Simulation summary

Compound, Symmetry, System, Method, Remark, Specific surface energy [J/m^2]
(110) ZnCaBaAs2 surface, Cmc21, 12.5 Å slab, vdW-DF-C09, doubtful: it includes the strain energy of another functional's geometry, 1.2
(100) Ga2BaSi2 surface, Cmcm, 8.5 Å slab, r²SCAN+SOC, doubtful: it includes the strain energy of another functional's geometry, 0.8
Zr3GeO, Cmcm, "(110) surface, 13.4 Å film", SevenNet-0 (machine-learned potential), -, 1.4
(100) AuCd-type PtNb surface, -, 11.5 Å slab, r²SCAN+SOC, doubtful: it includes the strain energy of another functional's geometry, 2.3